[DFT-r2SCAN] Fe6NiRh4Ga (P2/m, #10): density = 9.39 g/cm³, energy above competing phases = 47 meV/atom, cohesive energy = 5.02 eV/atom, states at Fermi level = 0.73 per eV per atom